Simulation summary

We ran HSEsol on a slab model of the (001) surface of SiO2 (about 9 Å thick, with Te for the outermost O) and found that its calculated Eg (direct) is 2.516 eV. We ran PBE+D3(BJ) on neutral Si_Sn (next to 1 Ge and 3 Si) in SnGeSi (space group #156) (36-atom cell, from the pure elements) (remark: doubtful: it includes the strain energy of another functional's geometry) and found that its E_form is 0.04 eV.